When the Sc_Hf–W_Hf pair in baddeleyite-type hafnium oxide (charge 0, spin 1/2, about C1 symmetry, nucleus: O with 1 W at 2.13 Å and 3 Hf at 2.17 to 2.28 Å, 2.13 Å from the atom with the most spin) is calculated with PBEsol on HSE06 geometries, the isotropic hyperfine parameter a for ¹⁷O is 0.43 MHz, the anisotropic ¹⁷O hyperfine coupling constant b (A∥ = a + 2b) is -5.10 MHz, the C_Q(¹⁷O) is -2.23 MHz and the integrated spin magnetization in the atom's Voronoi volume is 0.044 electrons.